{"compound": "CH2CHCH2O adsorbed on the Ni(111) surface", "method": "rev-vdW-DF2", "total net Bader charge summed over the adsorbate atoms [e]": -0.72, "adsorption-induced work function shift Δφ for a surface area of 0.85 nm² per adsorbate [eV]": -0.92, "highest harmonic wavenumber of the adsorbate [cm-1]": 3028}
{"compound": "SiH2CH3/Si-terminated Mo3Si(110) with an C precoverage of 11.1 nm⁻²", "system": "slab cell with a surface area of 1.35 nm²", "method": "rev-vdW-DF2", "remark": "the surface itself rearranges; the layer rearranges into a lower form than its reference; may include a further rebuilding of the surface", "total net Bader charge summed over the adsorbate atoms [e]": 0.21, "ΔWF on adsorption [eV]": -0.26, "highest harmonic wavenumber of the adsorbate [cm-1]": 3023}
{"compound": "CH3CH(CH2)CH3 adsorbed on Al/Ru-terminated RuAl(110)", "method": "rev-vdW-DF2", "total net Bader charge summed over the adsorbate atoms [e]": -0.37, "adsorption-induced work function shift Δφ for a surface area of 1.01 nm² per adsorbate [eV]": -0.78, "highest harmonic wavenumber of the adsorbate [cm-1]": 3014}
{"compound": "CH3CH(CH3)N adsorbed on Al/Cu-terminated η2-CuAl(001) (axes b < c < a)", "method": "rev-vdW-DF2", "total net Bader charge summed over the adsorbate atoms [e]": -1.43, "adsorption-induced work function shift Δφ for a surface area of 1.23 nm² per adsorbate [eV]": -0.41, "highest harmonic wavenumber of the adsorbate [cm-1]": 3008}
{"compound": "BF adsorbed on the Ir(100) surface", "method": "rev-vdW-DF2", "total net Bader charge summed over the adsorbate atoms [e]": 0.11, "adsorption-induced work function shift Δφ for a surface area of 1.19 nm² per adsorbate [eV]": 0.20, "highest harmonic wavenumber of the adsorbate [cm-1]": 1189}
{"compound": "CHC adsorbed on the Rh(111) surface precovered with 6.0 × 10^14 N atoms/cm²", "system": "slab cell with a surface area of 1.01 nm²", "method": "rev-vdW-DF2", "remark": "the layer has a lower arrangement that the search missed", "total net Bader charge summed over the adsorbate atoms [e]": -0.37, "ΔWF on adsorption [eV]": -0.32, "highest harmonic wavenumber of the adsorbate [cm-1]": 3144}
{"compound": "Co(CO)4(ads) on (Co,Si)-terminated CoSi(100) with Cl preadsorbed at 6.8 nm⁻²", "system": "slab cell with a surface area of 1.17 nm²", "method": "rev-vdW-DF2", "remark": "the surface itself rearranges; the layer rearranges into a higher form than its reference, and a lower one may exist; a pose with a barely broken bond is lower; an adsorbed state may be short-lived; it may split as it lands", "total net Bader charge summed over the adsorbate atoms [e]": -0.71, "ΔWF on adsorption [eV]": -0.38, "highest harmonic wavenumber of the adsorbate [cm-1]": 2080}
{"compound": "H/WSi2(112) (tetragonal, Si termination, N precoverage 7.2 nm⁻²)", "system": "slab cell with a surface area of 1.24 nm²", "method": "rev-vdW-DF2", "remark": "the surface itself rearranges", "total net Bader charge summed over the adsorbate atoms [e]": -0.63, "ΔWF on adsorption [eV]": 0.08, "highest harmonic wavenumber of the adsorbate [cm-1]": 2083}
{"compound": "OH on (CH3)3CN-precovered Mo(321) (3.0 (CH3)3CN/nm²)", "system": "slab cell with a surface area of 1.67 nm²", "method": "rev-vdW-DF2", "remark": "the layer has a lower arrangement that the search missed; the search may have missed a lower arrangement of the layer", "total net Bader charge summed over the adsorbate atoms [e]": -0.60, "ΔWF on adsorption [eV]": -0.02, "highest harmonic wavenumber of the adsorbate [cm-1]": 3618}
{"compound": "atomic N adsorbed on the clean IrO2(110) surface", "system": "adsorbate surface density 0.83 × 10¹⁸ m⁻²", "method": "r2SCAN+rVV10", "remark": "the thin slab distorts; at best metastable, as a reacted form is lower in r2SCAN+rVV10; a bond of the surface opens", "q_ads (Bader, net) [e]": 0.03, "adsorbate-induced work-function shift, Δφ [eV]": -0.09, "absolute Hirshfeld spin moment of the adsorbate [Bohr magnetons]": 0.00}
{"compound": "GaEt3 adsorbed on Si(111), with one Cl on each top Si atom", "system": "molecular adsorbate, areal density 0.87 nm⁻²", "method": "r2SCAN+rVV10", "q_ads (Bader, net) [e]": 0.01, "adsorption-induced vacuum level shift [eV]": 0.05}
{"compound": "Ta(NMe2)5 adsorbed on bare Pd(111)", "system": "coverage 0.95 per nm², intact", "method": "r2SCAN+rVV10", "remark": "partly dissociated, with a bond stretched by over 18%", "q_ads (Bader, net) [e]": 0.30, "adsorbate-induced work-function shift, Δφ [eV]": -1.80}
{"compound": "Sn(NMe2)4 adsorbed on bare bixbyite In2O3(111)", "system": "molecular adsorbate, areal density 0.56 nm⁻²", "method": "r2SCAN+rVV10", "remark": "a bond of the surface opens", "q_ads (Bader, net) [e]": 0.19, "adsorption-induced vacuum level shift [eV]": -0.77}
{"compound": "SiMe3(NMe2) adsorbed on α-cristobalite SiO2(101) with 4.9 Si-H per nm²", "system": "molecular adsorbate, areal density 0.61 nm⁻²", "method": "r2SCAN+rVV10", "q_ads (Bader, net) [e]": 0.01, "adsorption-induced vacuum level shift [eV]": -0.07}
{"compound": "I/MoSi2(112) (tetragonal, Si termination, Br precoverage 6.5 nm⁻²)", "system": "slab cell with a surface area of 1.24 nm²", "method": "rev-vdW-DF2", "remark": "the surface itself rearranges; the layer has a lower arrangement that the search missed", "total net Bader charge summed over the adsorbate atoms [e]": -0.31, "ΔWF on adsorption [eV]": -0.16, "highest harmonic wavenumber of the adsorbate [cm-1]": 137}
{"compound": "CO adsorbed on the Al/Rh-terminated (110) surface of RhAl precovered with Al at 11.9 nm⁻²", "system": "slab cell with a surface area of 1.01 nm²", "method": "rev-vdW-DF2", "remark": "the surface itself rearranges", "total net Bader charge summed over the adsorbate atoms [e]": -2.73, "ΔWF on adsorption [eV]": -0.11, "highest harmonic wavenumber of the adsorbate [cm-1]": 777}
{"compound": "NiCl2/Si-terminated NiSi2(111) with an H precoverage of 7.8 nm⁻²", "system": "slab cell with a surface area of 1.15 nm²", "method": "rev-vdW-DF2", "remark": "the layer rearranges into a higher form than its reference, and a lower one may exist; it may split as it lands", "total net Bader charge summed over the adsorbate atoms [e]": -1.14, "ΔWF on adsorption [eV]": 0.32, "highest harmonic wavenumber of the adsorbate [cm-1]": 276}
{"compound": "AlCl3 adsorbed on the Cp-precovered, Al/Ni-terminated NiAl(110) surface (3.7 Cp/nm²)", "system": "slab cell with a surface area of 1.64 nm²", "method": "rev-vdW-DF2", "remark": "an adsorbed state may be short-lived", "total net Bader charge summed over the adsorbate atoms [e]": -0.07, "ΔWF on adsorption [eV]": 1.07, "highest harmonic wavenumber of the adsorbate [cm-1]": 522}
{"compound": "N* on Ru(10-15) with 8.9 pre-adsorbed NH* per nm²", "system": "slab cell with a surface area of 1.35 nm²", "method": "rev-vdW-DF2", "remark": "the layer rearranges into a higher form than its reference, and a lower one may exist", "total net Bader charge summed over the adsorbate atoms [e]": -0.87, "ΔWF on adsorption [eV]": 0.06, "highest harmonic wavenumber of the adsorbate [cm-1]": 550}
{"compound": "SiBr2 adsorbed on Si-terminated NbSi2(10-12) precovered with 15.6 Si per nm²", "system": "1.53 nm² cell", "method": "rev-vdW-DF2", "remark": "the surface itself rearranges; an adsorbed state may be short-lived; the layer has a lower arrangement that the search missed; the layer is metastable", "total net Bader charge summed over the adsorbate atoms [e]": -0.10, "ΔWF on adsorption [eV]": 0.13, "highest harmonic wavenumber of the adsorbate [cm-1]": 440}
{"compound": "NH2 on the clean TiO2-terminated tetragonal SrTiO3(001) surface", "system": "molecular adsorbate, areal density 0.83 nm⁻²", "method": "r2SCAN+rVV10", "remark": "the real surface's reconstruction is left out", "q_ads (Bader, net) [e]": -0.07, "adsorption-induced vacuum level shift [eV]": -0.37, "absolute Hirshfeld spin moment of the adsorbate [Bohr magnetons]": 0.74}
{"compound": "SiICH3 adsorbed on Si/Ti-terminated C54-TiSi2(131) (axes a < b < c)", "method": "rev-vdW-DF2", "total net Bader charge summed over the adsorbate atoms [e]": -0.33, "adsorption-induced work function shift Δφ for a surface area of 1.11 nm² per adsorbate [eV]": 0.00, "highest harmonic wavenumber of the adsorbate [cm-1]": 3029}
{"compound": "SiH3 on the Si-terminated IrSi(011) surface (axes b < a < c) with a precoverage of 15.3 Si per nm²", "system": "slab cell with a surface area of 1.57 nm²", "method": "rev-vdW-DF2", "remark": "the layer is metastable", "total net Bader charge summed over the adsorbate atoms [e]": 0.08, "ΔWF on adsorption [eV]": -0.10, "highest harmonic wavenumber of the adsorbate [cm-1]": 2151}
{"compound": "Cu(hfac)(vtms) adsorbed on Al-terminated θ-CuAl2(001) precovered with 1.6 hfac per nm²", "system": "1.83 nm² cell, hfac: hexafluoroacetylacetonate, vtms: vinyltrimethylsilane, SiC5H12", "method": "rev-vdW-DF2", "remark": "the surface itself rearranges; the layer rearranges into a higher form than its reference, and a lower one may exist", "total net Bader charge summed over the adsorbate atoms [e]": -2.32, "ΔWF on adsorption [eV]": -0.42, "highest harmonic wavenumber of the adsorbate [cm-1]": 3099}
{"compound": "SiH2 on nickel-terminated δ-Ni2Si(100) (axes b < a < c) with a pre-existing silicon coverage of 13.4 atoms per nm²", "system": "slab cell with a surface area of 1.05 nm²", "method": "rev-vdW-DF2", "total net Bader charge summed over the adsorbate atoms [e]": 0.08, "ΔWF on adsorption [eV]": -0.14, "highest harmonic wavenumber of the adsorbate [cm-1]": 2108}
{"compound": "pyridine adsorbed on β-Si3N4(0001) with 6.0 Si-H and 6.0 NH per nm²", "system": "coverage 0.67 per nm², intact", "method": "r2SCAN+rVV10", "q_ads (Bader, net) [e]": 0.01, "adsorption-induced vacuum level shift [eV]": -0.37}
{"compound": "Al(Me-amd) adsorbed on Al-terminated Ni2Al3(10-11)", "system": "Me-amd: N,N'-dimethylacetamidinate", "method": "rev-vdW-DF2", "total net Bader charge summed over the adsorbate atoms [e]": -2.19, "adsorption-induced work function shift Δφ for a surface area of 1.21 nm² per adsorbate [eV]": -0.41, "highest harmonic wavenumber of the adsorbate [cm-1]": 3000}
{"compound": "CH3C(CH)NH2 adsorbed on the Co/Si-terminated CoSi2(110) surface", "method": "rev-vdW-DF2", "total net Bader charge summed over the adsorbate atoms [e]": -1.00, "adsorption-induced work function shift Δφ for a surface area of 1.21 nm² per adsorbate [eV]": -0.91, "highest harmonic wavenumber of the adsorbate [cm-1]": 3289}
{"compound": "acetic acid adsorbed on bare diamond(100), with symmetric dimers (2×1)", "system": "coverage 0.99 per nm², intact", "method": "r2SCAN+rVV10", "remark": "a lower magnetic state wasn't used; at best metastable, as a reacted form is lower in r2SCAN+rVV10", "q_ads (Bader, net) [e]": -0.44, "adsorption-induced vacuum level shift [eV]": 0.02}
{"compound": "iPrOH adsorbed on hydroxylated wurtzite ZnO(0001), with 5.6 bridging OH per nm²", "system": "molecular adsorbate, areal density 0.92 nm⁻²", "method": "r2SCAN+rVV10", "remark": "the slab has an unscreened polarization field; at best metastable, as a reacted form is lower in r2SCAN+rVV10; a bond of the surface opens", "q_ads (Bader, net) [e]": -0.03, "adsorption-induced vacuum level shift [eV]": 0.36}
{"compound": "CHCHCHCHCCH adsorbed on the Hf/N-terminated HfN(100) surface", "method": "rev-vdW-DF2", "total net Bader charge summed over the adsorbate atoms [e]": -1.82, "adsorption-induced work function shift Δφ for a surface area of 1.03 nm² per adsorbate [eV]": 0.60, "highest harmonic wavenumber of the adsorbate [cm-1]": 3007}
{"compound": "HBr adsorbed on a bare InAs(110) slab", "system": "molecular adsorbate, areal density 0.64 nm⁻²", "method": "r2SCAN+rVV10", "remark": "at best metastable, as a reacted form is lower in r2SCAN+rVV10", "q_ads (Bader, net) [e]": 0.02, "adsorption-induced vacuum level shift [eV]": -0.26}